DFT results

| Compound | Case | Theory | Remark | Energy released per atom when isolated adatoms aggregate into the cluster (positive if exothermic) [eV] | Detachment energy of one atom to an isolated adatom [eV] | E<sub>f</sub>/atom, referenced to the bulk metal [eV] | Average binding energy per atom of the supported cluster, free-atom reference (positive = bound) [eV] | ΔE of fission into supported clusters of size 2 and 2 [eV] |
|---|---|---|---|---|---|---|---|---|
| 4-atom Al cluster on TiN(111) terminated by a complete NH layer at the positions of the next N layer | most stable configuration found, no reaction with the surface | PBEsol | the same calculation in r2SCAN+rVV10 missed its lab check; an idealized termination | -0.26 | -0.34 | 0.30 | 3.51 | -0.53 |